Q: What does r2SCAN give for Hf2VAu (space group P4/nmm)?
A: The ρ is 13.48 g/cm3, the formation energy with respect to competing phases is 23 meV/atom, the cohesive energy of the solid is 5.53 eV per atom and the density of states at the Fermi level is 0.49 per eV per atom.

Q: What does r2SCAN give for GeSe2S (space group P-1)?
A: The cell volume per atom is 29 Å3/atom.

Q: What does r²SCAN+rVV10 give for La2W2O9 (space group P-1)?
A: The theoretical minimum direct band gap is 3.43 eV.

Q: What does r2SCAN give for SrCaMoO5 (space group P212121)?
A: The ρ is 4.77 g/cm3, the formation energy with respect to competing phases is 56 meV/atom and the cohesive energy of the solid is 5.79 eV per atom.

Q: What does r2SCAN give for TaFeCoAl (space group F-43m)?
A: The incompressibility is 194 GPa.

Task: estimate the r2SCAN result for Sr3Fe2Sc2As2O5 (space group I4/mmm).
Answer: formation energy -2.5 eV per atom

Q: What does r2SCAN give for FeCoAl4 (space group C2/m)?
A: The incompressibility is 157 GPa.

Task: estimate the r²SCAN+D4 result for orthorhombic Bi2Se3 (space group Pnma).
Answer: rigidity modulus 12 GPa and modulus of elasticity in tension 31 GPa
When Bi2Se3 (R-3m) is measured, the Young's modulus is 70 GPa (film, on c-plane sapphire, approximate, Berkovich nanoindentation).

Q: What does optB86b-vdW give for K3NaBi2 (space group P-3m1)?
A: The cell volume per atom is 43 Å3/atom.

Q: What does r2SCAN give for Cu2NiAlSe4 (space group I-4)?
A: The incompressibility is 73 GPa.

Task: estimate the r2SCAN result for Li3Sb (space group Fm-3m).
Answer: rigidity modulus 28 GPa and modulus of elasticity in tension 66 GPa

Task: estimate the r²SCAN+rVV10 result for Ga2RuO7 (space group P-1).
Answer: cell volume per atom 12 Å3/atom

Q: What does r²SCAN+rVV10 give for LaCr2As2 (space group I4/mmm)?
A: The total magnetic moment per atom is 0.0 Bohr magnetons per atom.

Task: estimate the r2SCAN result for a (10-1)-oriented surface of Si3B22C4 (space group P1) (remark: may be polar).
Answer: surface formation energy 2.7 J m⁻²

Q: What does r²SCAN+U give for MnFeIn2O6 (space group Pmmn)?
A: The stabilisation energy of spiral magnetic order with respect to the lowest-energy collinear order is 8.2 meV per magnetic atom, the spin-spiral period is 9 Å, the angular deviation δθ from collinearity for the nearest twisted spin pair in the magnetic spiral is 65 ° and the spin-spiral rotation angle per unit length is 384 ° per nm.

Task: estimate the HSE06 result for GaVF3 (space group Imma).
Answer: mean altermagnetic spin-splitting energy calculated with the HSE06 hybrid functional 0.006 eV

Task: estimate the PBEsol result for YPt (space group Cmcm) (compare: structure).
Answer: volume V from the PBE functional revised for solids (PBEsol) 21.49 Å3/atom and E_form at the PBEsol level -1.217 eV per atom
In the lab, YPt (phase not stated) shows a formation enthalpy of -208 kJ/mol (298 K, high temperature calorimetry).

Q: What does r2SCAN give for Cu7O3 (space group R-3)?
A: The formation energy is -0.4 eV per atom.

Task: estimate the r²SCAN+U result for CuO (space group P3121).
Answer: ρ 6.81 g/cm3
In experiments on CuO (C2/c), the density is 6.4 g/cm³ (293 to 298 K).

Q: What does r2SCAN give for Ni2Pd5Te (space group C2/m)?
A: The ρ is 10.70 g/cm3, the formation energy with respect to competing phases is 49 meV/atom, the cohesive energy of the solid is 4.12 eV per atom and the density of states at the Fermi level is 0.61 per eV per atom.

Task: estimate the PBEsol+DMFT at 600 K with a fixed double counting, paramagnetic result for CoNiPd2 (space group Fm-3m).
Answer: energy gap from paramagnetic DMFT 0.0 eV, largest instantaneous local magnetic moment along one axis from DMFT 2.03 μ_B and largest persistent on-site moment along one axis in the paramagnetic DMFT solution 1.93 μ_B

Q: What does r²SCAN+U give for Zn5Mn3O8 (space group Pm)?
A: The highest magnetic moment on any atom is 4.01 μ_B, the magnetization is 0.00 T and the energy of the lowest non-ferromagnetic order relative to the ferromagnetic state is -76 meV per magnetic atom.

Task: estimate the r²SCAN+U result for FeIn2VO6 (space group Pca21).
Answer: incompressibility 187 GPa

Task: estimate the r2SCAN result for Rb3Ni2Cl9 (space group P2/c).
Answer: ρ 3.08 g/cm3 and cohesive energy of the solid 3.10 eV per atom